DFT results

In₇GaSe₄S₄ (space group P3m1, No. 156) (at 0.5 GPa) was studied in rev-vdW-DF2, where its hole mass (harmonic mean over directions) equals 0.174 m_e.
Within rVV10+U, K2UO4 (space group I4/mmm) is found to have a hole mass (harmonic mean over directions) of 6.449 m_e.
Within SCAN, ScZrTaO₆ (space group P4₂nm, No. 102) is found to have a hole mass (harmonic mean over directions) of 2.032 m_e.
Mg₂ZrPbO₆ (space group R3, No. 146) (+2% biaxial strain in the (0001) plane) was studied in DFT (r2SCAN) (remark: doubtful), where its hole mass (harmonic mean over directions) equals 2.743 m_e.